- bixbyite diindium trioxide (Ia-3), indium vacancy, charge -2, spin 1/2, on the In site with 6 O at a mean 2.19 Å, about C1 symmetry, nucleus: In with 6 O at 2.15 to 2.20 Å, 2.2 Å from the atom with the most spin: PBEsol on HSE06 geometries (remark: this charge is never the stable one; the isotropic part lacks core polarization) ¹¹⁵In isotropic hyperfine constant -146 MHz, axial hyperfine parameter b for indium-115 (with A∥ = a + 2b) -0.81 MHz
- InGaZnO4 (P2/m), Pt on Ga's site, Ga and Zn ordered in rows, charge +2, spin 1/2, about C1 symmetry, nucleus: In with 6 O at 2.13 to 2.25 Å, 3.68 Å from the atom with the most spin: hybrid DFT (HSE06) (remark: the isotropic part lacks core polarization) ¹¹⁵In isotropic hyperfine constant -3.99 MHz, axial hyperfine parameter b for indium-115 (with A∥ = a + 2b) 0.29 MHz
- Si (elemental silicon), defect pair of a substitutional boron dopant and a substitutional indium dopant, charge -1, spin 1/2, about C3v symmetry, nucleus: In with 1 B at 2.46 Å and 3 Si at 2.56 Å, part of the defect, 2.46 Å from the atom with the most spin: DD-PBE0 on HSE06 geometries (remark: the isotropic part lacks core polarization) ¹¹⁵In isotropic hyperfine constant -13.6 MHz, axial hyperfine parameter b for indium-115 (with A∥ = a + 2b) 71.7 MHz